InTlAl3Sb5 (space group Imm2) by r²SCAN (remark: without LO-TO splitting) -> maximum zone-center phonon frequency (no LO-TO splitting) 322 cm-1